r²SCAN+rVV10 predicts that a neutral vacant cobalt site (VCo) in TiCo<sub>2</sub>Ni (P4/mmm, tetragonal) (supercell size: 32 atoms) (remark: doubtful) has an electronic density of states near the Fermi level (within about 0.4 eV) of 0.543 states/eV per atom, a spin polarization around the Fermi energy of -80.12 %, a net spin magnetic moment per cell of 13.19 Bohr magnetons and a maximum atom-resolved spin moment of 1.414 Bohr magnetons.
DFT-r2SCAN gives a germanium-on-gallium substitution (GeGa) (site 2 of 2) in Ti<sub>4</sub>AuGa<sub>3</sub> (P4/mmm, tetragonal) (1/12 substitution) an electronic density of states near the Fermi level (within about 0.4 eV) of 0.713 states/eV per atom.
DFT (LDA) predicts that a zinc-on-indium substitution (ZnIn) in MgCu<sub>4</sub>In (F-43m, cubic) (1/4 substitution) has an electronic density of states near the Fermi level (within about 0.4 eV) of 0.389 states/eV per atom.
r²SCAN+SOC predicts that an antimony-on-arsenic substitution (SbAs) (site 6 of 8) in InAl<sub>3</sub>B<sub>4</sub>As<sub>8</sub> (Cm, monoclinic) (1/24 substitution) has an electronic density of states near the Fermi level (within about 0.4 eV) of 0.050 states/eV per atom.
N12 predicts that Mn<sub>2</sub>IrRh<sub>2</sub>PtAlGa (I2<sub>1</sub>2<sub>1</sub>2<sub>1</sub>, orthorhombic) has an electronic density of states near the Fermi level (within about 0.4 eV) of 0.393 states/eV per atom, a spin polarization around the Fermi energy of 28.54 % and a maximum atom-resolved spin moment of 3.497 Bohr magnetons.
r²SCAN+rVV10 predicts that neutral antisite cobalt on the tin sublattice (CoSn) in CoPt<sub>9</sub>Sn<sub>2</sub> (P4/mmm, tetragonal) (supercell size: 24 atoms) (remark: not the ground state) has an electronic density of states near the Fermi level (within about 0.4 eV) of 0.658 states/eV per atom, a spin polarization around the Fermi energy of -9.83 % and a maximum atom-resolved spin moment of 2.461 Bohr magnetons.
DFT-HSE06 predicts that Sc<sub>2</sub>RuBi (P4/mmm, tetragonal) has an electronic density of states near the Fermi level (within about 0.4 eV) of 0.263 states/eV per atom.
DFT (LDA) gives a scandium-on-ruthenium substitution (ScRu) in Ru<sub>2</sub>B<sub>3</sub> (P6<sub>3</sub>/mmc, hexagonal) (1/16 substitution) an electronic density of states near the Fermi level (within about 0.4 eV) of 0.248 states/eV per atom.
N12 predicts that a rhenium-on-germanium substitution (ReGe) in MnGaGe (P4/nmm, tetragonal) (1/8 substitution) has an electronic density of states near the Fermi level (within about 0.4 eV) of 0.726 states/eV per atom, a spin polarization around the Fermi energy of -11.61 %, a net spin magnetic moment per cell of 13.75 Bohr magnetons and a maximum atom-resolved spin moment of 2.225 Bohr magnetons.
rVV10 gives a neutral fluorine interstitial defect (F<sub>i</sub>) in Zr<sub>2</sub>Sn<sub>3</sub>S<sub>3</sub>Se<sub>7</sub> (Cm, monoclinic) (supercell size: 30 atoms) an electronic density of states near the Fermi level (within about 0.4 eV) of 0.156 states/eV per atom.
r²SCAN+rVV10 predicts that a scandium-on-zirconium substitution (ScZr) (14-fold site) in Zr<sub>3</sub>Pt<sub>5</sub> (P4/mmm, tetragonal) (1/12 substitution) has an electronic density of states near the Fermi level (within about 0.4 eV) of 0.435 states/eV per atom.
DFT-PBEsol gives Ca<sub>5</sub>Sn<sub>3</sub>H (Fmmm, orthorhombic) an electronic density of states near the Fermi level (within about 0.4 eV) of 0.471 states/eV per atom.
DFT-PBEsol gives a cadmium-on-magnesium substitution (CdMg) in MgLa<sub>2</sub>Y (C2/m, monoclinic) (1/8 substitution) an electronic density of states near the Fermi level (within about 0.4 eV) of 1.197 states/eV per atom.
DFT-HSE06 gives SrMg<sub>2</sub>Rh<sub>2</sub> (I4/mmm, tetragonal) an electronic density of states near the Fermi level (within about 0.4 eV) of 0.303 states/eV per atom.
DFT-r2SCAN predicts that Ti<sub>2</sub>WNb<sub>2</sub>C<sub>5</sub> (R3m, rhombohedral) has an electronic density of states near the Fermi level (within about 0.4 eV) of 0.310 states/eV per atom.
DFT-PBEsol gives a nitrogen-on-oxygen substitution (NO) in YCu<sub>6</sub>O<sub>8</sub> (Fm-3m, cubic) (1/32 substitution) an electronic density of states near the Fermi level (within about 0.4 eV) of 0.458 states/eV per atom.